According to PBEsol, C at an interstitial site of the asymmetric 31° (-5 -3 4)/(-3 2 1) grain boundary in θ-CuAl2 (site ranked 13 of 95 from the most stable by a learned potential, 0.91 solute atoms per nm²) (remark: not checked against measurements) has a segregation energy relative to the most stable site in bulk CuAl2 (negative if bound) of -0.08 eV.